Simulation summary

Task: estimate the r2SCAN+D3(BJ) result for TiPt2SSe5 (space group Cm).
Answer: lattice constant a 18.37 Å, lattice constant b 3.629 Å, lattice constant c 5.764 Å, density 7.477 g/cm³, mean distance to the nearest neighbour 2.467 Å and β of the conventional cell 91.07 °